First-principles data

LAK run on Al5Ge5V2 (space group Cmcm), r2SCAN structure, axes a < c < b finished: ⟨v_F⟩ = 4.38 ×10⁵ m/s
DFT-PBEsol run on CoGa8Lu2 (space group P4/mmm), r2SCAN structure finished: ⟨v_F⟩ = 7.45 ×10⁵ m/s
DFT-r2SCAN run on Rh3Se8 (space group R-3), r2SCAN structure finished: ⟨v_F⟩ = 4.15 ×10⁵ m/s
DFT-HSE06 run on CsGa7 (space group R-3m), r2SCAN structure finished: ⟨v_F⟩ = 6.65 ×10⁵ m/s